Calculated properties

orthorhombic ZrTe2 (No. 36) by PBE+D3(BJ) -> calculated density 6.590 g/cm³, mean NN distance 2.886 Å, cell length a 3.876 Å, lattice constant b 6.740 Å, c lattice constant 13.37 Å, closest interatomic contact involving zirconium 2.882 Å [expt.: ZrTe2 (P-3m1): density = 6.38 g/cm³]
WMo3S8 (Pmm2) by rev-vdW-DF2 -> calculated density 5.622 g/cm³, mean NN distance 2.411 Å, cell length a 3.169 Å, lattice constant b 12.37 Å, c lattice constant 5.489 Å, average distance from the S site to its 3 nearest neighbors 2.411 Å
orthorhombic Ni3Ag3Sn2 (No. 38) by GGA-PBEsol -> calculated density 10.01 g/cm³, mean NN distance 2.659 Å, cell length a 4.448 Å, lattice constant b 5.621 Å, c lattice constant 9.782 Å, average distance from the Ag site to its 12 nearest neighbors 2.800 Å
Ga4Al3N7 (R3m) by GGA-PBEsol -> calculated density 4.944 g/cm³, mean NN distance 1.913 Å, cell length a 3.144 Å, c lattice constant 53.90 Å, average distance from the N site to its 4 nearest neighbors 1.925 Å
vacancy-ordered double perovskite Rb2SnBr6, biaxial ε∥ = -0.75%, (001) plane by r²SCAN -> calculated density 4.140 g/cm³, mean NN distance 2.877 Å, shortest Rb nearest-neighbour distance 3.774 Å, longest Rb–X distance (X = first-shell neighbor) 3.802 Å, (001) out-of-plane strain 0.771 %
rhombohedral SnC (No. 166) by GGA-PBE -> calculated density 6.358 g/cm³, mean NN distance 1.890 Å, cell length a 3.578 Å, c lattice constant 18.48 Å, average distance from the Sn site to its 3 nearest neighbors 2.241 Å
tetragonal TaVC2 (No. 123) by GGA-PBE -> calculated density 10.30 g/cm³, mean NN distance 2.169 Å, cell length a 3.084 Å, c lattice constant 4.338 Å, average distance from the V site to its 6 nearest neighbors 2.177 Å
orthorhombic VPt2NiSi2 (No. 26) by GGA-PBE -> calculated density 10.85 g/cm³, mean NN distance 2.387 Å, cell length a 3.750 Å, lattice constant b 7.442 Å, c lattice constant 6.096 Å, average distance from the Pt site to its 4 nearest neighbors 2.424 Å
cubic Fe5ZnO8 (No. 216), under uniaxial strain of -1.2% in the [110] direction by GGA-PBE -> calculated density 5.199 g/cm³, mean NN distance 1.960 Å, shortest Zn nearest-neighbour distance 1.963 Å, longest Zn–X distance (X = first-shell neighbor) 1.965 Å, mean strain normal to the load axis 0.406 %
triclinic CuH4CoO4 (No. 2) by rVV10 -> calculated density 3.817 g/cm³, mean NN distance 1.188 Å, cell length a 3.302 Å, lattice constant b 4.613 Å, c lattice constant 5.499 Å, average distance from the Co site to its 6 nearest neighbors 2.120 Å
tetragonal Ge4Sn (No. 119) by GGA-PBE -> calculated density 5.170 g/cm³, mean NN distance 2.562 Å, cell length a 4.202 Å, c lattice constant 29.78 Å, average distance from the Sn site to its 4 nearest neighbors 2.649 Å
GeHf5N8 (R-3m) by GGA-PBE -> calculated density 9.895 g/cm³, mean NN distance 2.094 Å, cell length a 6.412 Å, c lattice constant 15.23 Å, average distance from the Hf site to its first coordination shell 2.153 Å